Calculations on CSc3Tl (Pm-3m) with rSCAN (remark: doubtful: it includes the strain energy of another functional's geometry) yield a ΔEf of -0.81 eV per atom.
With RPA@PBEsol, we obtain for AgPd5 (C2/m) (remark: doubtful: it includes the strain energy of another functional's geometry) a ΔEf of -0.01 eV per atom.
Calculations on La4Pt3Au (Pmm2) with DFT-LDA yield a ΔEf of -1.03 eV per atom.
With optB88-vdW, we obtain for Cu7W (Fm-3m) (remark: doubtful: it includes the strain energy of another functional's geometry) a ΔEf of 0.34 eV per atom.
Calculations on BiFe2NSbSr2 (Cm) with r2SCAN meta-GGA (remark: doubtful: it includes the strain energy of another functional's geometry) yield a ΔEf of -0.57 eV per atom.
Calculations on CMo2Zn (R-3m) with TM yield a ΔEf of 0.00 eV per atom.
With DFT-LDA, we obtain for CuH4Sr (I4/mcm) (remark: doubtful: it includes the strain energy of another functional's geometry) a ΔEf of -0.23 eV per atom.
With WC, we obtain for CoCrLi2O4 (C2/m) (remark: doubtful: it includes the strain energy of another functional's geometry) a ΔEf of -1.93 eV per atom.
With rev-vdW-DF2, we obtain for WTa3S8 (P-6m2) a ΔEf of -1.13 eV per atom.
With r²SCAN+D3(BJ), we obtain for As2S5 (C2/m) (remark: doubtful: it includes the strain energy of another functional's geometry) a ΔEf of -0.06 eV per atom. As measured, As2S5 (amorphous) has a formation enthalpy of -146 kJ/mol (298.15 K).
With r2SCAN meta-GGA, we obtain for ScIn2Al2Sb5 (R3m) a ΔEf of -0.30 eV per atom.
Calculations on Cu7Ni (Fm-3m) with optB88-vdW (remark: doubtful: it includes the strain energy of another functional's geometry) yield a ΔEf of 0.01 eV per atom.
With optB88-vdW, we obtain for CoNiZr (Cmcm) a ΔEf of -0.41 eV per atom.
With r²SCAN+D3(BJ), we obtain for LaGaO3 (Pm-3m) a ΔEf of -3.03 eV per atom.
With r2SCAN meta-GGA, we obtain for CrO4V (C2/m) a ΔEf of -2.47 eV per atom.
With DFT (PBEsol), we obtain for Co4CuSn5 (P4/mmm) a ΔEf of 0.13 eV per atom.
Calculations on AgCS3 (R-3c) with r2SCAN meta-GGA yield a ΔEf of 0.18 eV per atom.
Calculations on MgPt8 (I4/mmm) with MACE-MPA-0 (machine-learned potential) yield a ΔEf of -0.26 eV per atom.
Calculations on TlVS2O8 (C2/m) with r2SCAN meta-GGA yield a ΔEf of -1.76 eV per atom.
Calculations on ordered SnSe0.6Te0.4 (R-3m) with DFT (PBEsol) yield a ΔEf of -0.38 eV per atom.
With DFT (PBEsol), we obtain for Lu3S4 (I-43d) a ΔEf of -1.97 eV per atom.
With BLYP, we obtain for Ca2CoCuN2 (Pmmm) (remark: doubtful: it includes the strain energy of another functional's geometry) a ΔEf of -0.81 eV per atom.
With r2SCAN meta-GGA, we obtain for Cs2F4Ni (I4/mmm) a ΔEf of -2.69 eV per atom.
With BLYP, we obtain for ordered SnS0.75Te0.25 (C2/m) (remark: doubtful: it includes the strain energy of another functional's geometry) a ΔEf of -0.34 eV per atom.